Computed values

Task: estimate the DFT-r2SCAN result for monoclinic BaPbS₂ (P2₁/c, monoclinic).
Answer: mean Pb–neighbor distance (3 nearest neighbors) 2.765 angstrom